Computed values

Within r²SCAN+rVV10, the band of the bend of OH bonded to Ge and Hf (the higher in wavenumber of 2 such; one mode per cell) at the reacting site after the step O-H* + HfCl4 → O-HfCl3* + HCl on Ge(100)-(2×1), with one OH and one H on each dimer, and every OH on the same side of the row (1.3 nm² cell) (remark: not checked against measurements; this method's intensities are noisy on Si and Ge, and weak ones by twofold or more; the product may have lower forms) is found to have an infrared intensity (per cell, field normal to the surface) of 67 km/mol.
Within HSE06 on r²SCAN geometries, an In atom (neighbours O at 2.09, 2.10, 2.16, 2.16 and 2.19 Å; nearest metal Ga at 3.33 Å; 4.75 Å from the defect) at an O vacancy (charge +1; the missing O was bonded to 1 In and 2 Ga; nearest metals Ga at 1.8 Å, Ga at 1.9 Å, In at 2.0 Å, Ga at 3.0 Å and Ga at 3.3 Å) in a-In-Ga-O (cation ratio In:Ga = 1:2) (remark: a learned potential made the glass; this form is never the stable one in HSE06) is found to have a net s spin on the atom (in its PAW sphere) of 0.002 electrons, a net p spin on the atom (in its PAW sphere) of 0.001 electrons and a net d spin on the atom (in its PAW sphere) of 0.000 electrons.
Within r²SCAN + T-matrix and Boltzmann transport, S_{N} in β-silicon nitride (N 2c site on the threefold axis, +1 charge state, free-carrier scattering neglected, defect concentration 1 × 10²⁰ cm⁻³, directionally averaged) (remark: this method missed its lab check on dopants that give free carriers; the defect's scattering is probably a little low; this method makes the pure crystal's conductivity far too high) is found to have a lattice thermal conductivity at 200 K of 193 W/(m K), a lattice thermal conductivity at 400 K of 92.1 W/(m K) and a lattice thermal conductivity at 600 K of 61.4 W/(m K).
Y₂Al₃Si₂ [No. 12] (crystal structure from r²SCAN, cell edges b, c, a in order of increasing length) was studied in r²SCAN with spin–orbit coupling, where its mean Fermi velocity equals 7.41 ×10⁵ m/s.
Within RPBE, Fᵢ diffusion in C54-titanium disilicide (path: the lowest for long-range travel along one line) (remark: a rival form or path lies close; not checked against measurements) is found to have a migration volume (positive if pressure raises the barrier) of 0.0 Å³, a slope of the migration barrier with tensile biaxial strain in the (001) plane of 22 meV/% and a slope of the migration barrier with tensile strain under uniaxial stress along [100] of 39 meV/%.
Within ωB97M(2) with measured sublimation enthalpies, the reaction IrCp(CO)2(g) + 5 NH3(g) → Ir(s) + 5 HCN(g) + 2 CO(g) + 15/2 H2(g) (remark: the same calculation in ωB97M-V missed its lab check) is found to have a reaction enthalpy at 298 K of 9.60 eV.
One N2 molecule in a-C:H network whose H atomic fraction is 36% (represented by C₉₆H₅₄) (single-cell bottleneck, center-to-nearest-atom distance 1.81 Å in the pristine glass, closest approach 1.89 Å between N and H) was studied in r²SCAN+rVV10 (remark: the glass is a bond-switching model; for the intact gas, which may also react with the glass), where its length of the hop over the barrier equals 5.3 Å, its largest net move of an atom of the glass in the hop over the barrier equals 1.1 Å, its barrier of that single hop from its shallower side (at coarser settings) equals 0.81 eV and its barrier of that single hop from its deeper side (at coarser settings) equals 0.82 eV.
Within r²SCAN+rVV10, the reaction Si-H + H2 → Si-H + H2 of one molecule with one Si-H bond in amorphous SiN:H containing 20 at.% hydrogen (modeled as Si₄₄N₆₂H₂₆) (at one 1.47 Å bond picked as typical, with the attacked Si bonded to 1 H and 3 N, and the leaving H to 1 Si, at the transition state) (remark: the glass is a bond-switching model; other bonds change too) is found to have a Bader charge of the attacked Si of 3.01 e, a Bader charge of the leaving H of -0.45 e, a Bader charge of the molecule's attacking H of -0.43 e and a Bader charge of the transferred H of 0.10 e.
Bᵢ in monoclinic hafnium dioxide (total magnetization (μB): 1 for q = -2, 0 for q = -3, metastable minimum for q = -2) was studied in HSE06 (remark: one charge is never the lowest (negative U); the host also self-traps holes; such energies were too low in their lab check), where its vertical emission energy if radiative (hole capture at charge -3) equals 3.60 eV and its vertical photoionization energy (hole release from charge -2) equals 5.42 eV.
A vacancy of N next to interstitial H in wurtzite AlN [P63mc] (charge -1, spin 1/2, about C1 symmetry, nucleus: Al with 3 N at 1.90 to 1.94 Å, 3.07 Å from the atom with the most spin) was studied in HSE06, where its quadrupole coupling eQVzz/h of ²⁷Al equals 3.87 MHz, its field-gradient asymmetry η equals 0.62, its net spin on the atom (in its Voronoi cell) equals 0.162 electrons, its net s spin on the atom (in its PAW sphere) equals 0.021 electrons, its net p spin on the atom (in its PAW sphere) equals 0.032 electrons and its net d spin on the atom (in its PAW sphere) equals 0.008 electrons.
a freestanding ZrO₂ membrane with (100) faces and 6 cation layers, derived from the antipolar orthorhombic Pbca polymorph (indexing cell 10.1 × 5.3 × 5.1 Å, biaxial strain: +3%, adsorbates: none) was studied in r²SCAN on r²SCAN+rVV10 geometries (remark: not checked against measurements; it may have no barrier to the lower form; only metastable), where its surface energy (mean of both faces, relative to the equally strained crystal) equals 1.69 J/m2, its energy relative to the bulk monoclinic (P21/c) phase without strain equals 602.4 meV per cation and its magnitude of the difference between its faces' vacuum levels equals 0.00 eV.
Within r²SCAN+rVV10, polar orthorhombic (Pca21) ZrO₂ with Si on 6.25% of the cation sites and Ce on 6.25% of the cation sites (fully relaxed, single Zr₂₈Si₂Ce₂O₆₄ SQS) is found to have an effective coordination number of O of 3.1 and a mean bond length of O of 2.096 Å.
Within HSE06 ΔSCF on r²SCAN geometries, Si on Hf's site next to interstitial H in HfZrO4 [Pc] (polar orthorhombic phase, Hf and Zr in alternate (001) planes, charge +1, atom: O with 1 Hf at 2.01 Å and 2 Zr at 2.03 to 2.13 Å, 1.9 Å from the defect) (remark: such values missed their lab check) is found to have a core-level O 1s binding-energy shift (relative to the same site in the perfect crystal) of -0.40 eV and a core-level O 1s binding-energy shift (relative to the mean over O's sites in the perfect crystal) of -0.16 eV.
Within r²SCAN, Rh_Ru at the unstable stacking fault along the 1/3[1̄21̄0] slip path on (101̄0) in ruthenium metal [No. 194] (remark: not checked against measurements; the reference site may not be converged) is found to have a segregation energy (on the site nearest the fault plane, negative if bound) of -0.116 eV.
Within BEEF-vdW on rescaled rev-vdW-DF2 geometries, S_Rh in RhAl(110) (Al/Rh-terminated, site depth 0.2 Å) (relaxed S position: off-site) (remark: the same calculation in rev-vdW-DF2 missed its lab check on pure metals; metastable, as the impurity lies lower away from the site) is found to have a substitution energy (S taken from gaseous H2S minus H2, Rh returned to solid Rh) of 0.51 eV and a segregation energy (from the like site 4.3 Å deep, negative if this site is favored) of -3.36 eV.
Within rev-vdW-DF2//r²SCAN+rVV10, an inhibitor layer of (dimethylamino)dimethyl(3,3,3-trifluoropropyl)silane (bound by SiMe2(C2H4CF3)(NMe2) + H* → SiC5H10F3* + C2H7N) on amorphous Al2O3 with 7.2 OH per nm² (1.11 nm² cell) (remark: r2SCAN+rVV10 missed its lab check on layers' densities and losses; one patch of a glass that a learned potential made; the slab has a lower form) is found to have a saturation coverage (until sites run out or further molecules gain over 0.5 eV less than the first) of 2.7 molecules per nm².